Calculated properties

According to HSE, wurtzite magnesium telluride (11-20) (9.2 Å film) has a calculated minimum direct band gap of 3.501 eV. Experiment gives bulk MgTe (β, wurtzite, P63mc) a band gap of 3.49 eV (direct).
According to GGA-PBEsol, monoclinic ordered In0.5Al0.5BSb2 in Cm, #8 has a near-Fermi-level density of states (DOS, window half-width ≈ 0.2 eV) of 0.135 states/eV per atom.
According to GGA-PBE, a neutral C vacancy in Nb2CO in R-3m (28-atom cell, from the pure elements) (remark: doubtful: it includes the strain energy of another functional's geometry) has a defect formation energy of 0.39 eV.
At the rev-vdW-DF2 level, a sheet of As2Se3 in C2/m (2 layers) shows a calculated minimum direct band gap of 0.803 eV. When bulk As2Se3 (phase not stated) is measured, the smallest direct gap is 2.2 eV (single crystal, optical absorption and photoconduction).